Computed values

Formula  System  Theory  Remark  C Bader charge (core-hole state, incl. hole charge) [e]  Number of electrons gained by the adsorbate on core-hole formation from Bader analysis, which overestimates the charge transfer
hydroxylated α-cristobalite SiO2(101) (single silanols, 4.9 OH/nm²)  C atom (in a molecule with no bond to the surface; bonded to O and 2 C; one of 2 alike) of intact adsorbed hexafluoroacetylacetone (enol), adsorbed at an areal density of 0.61/nm²  r2SCAN on r2SCAN+rVV10 geometries  less sure, as electrons probably drifted into a level that the hole pulls down  -0.43  0.11